At the r2SCAN level, the point defect Zn_Ga in Cu₂Ga₂S₃Te [C2, No. 5] (1 of 8 replaced) shows a substitution energy of 0.19 eV.

According to HISS, the (110) face of Cd₂Mn₃O₈ [C2/m, No. 12] (film thickness 10.0 Å) (remark: not the ground state) has an electron affinity of 4.31 eV.

According to r2SCAN, the (001) face of TiGa [I4₁/amd, No. 141] (film thickness 19.2 Å) has a density of states within about 0.2 eV of the Fermi level of 0.644 states/eV per atom.

At the PET-OMat-S (machine-learned potential) level, ordered Zr₀.₂₅Ti₀.₇₅Te₃ [Cm, No. 8] (remark: doubtful: it includes the strain energy of another functional's geometry) shows a formation energy of -0.54 eV/atom.